formula & symmetry & system & method & surface energy γ [J/m2] \\
\hline
(110) RbGeON surface & Ima2, orthorhombic & - & r²SCAN & 0.6 \\
NiAl4GeO9 & P-1 & (-211) surface & r2SCAN+U & 1.7 \\
Li$_2$CuZn intermetallic & Fm$\bar{3}$m, cubic & (111) face & r²SCAN & 0.8 \\
ZrW2O6 & P21/c & (011) surface & r²SCAN & 2.0 \\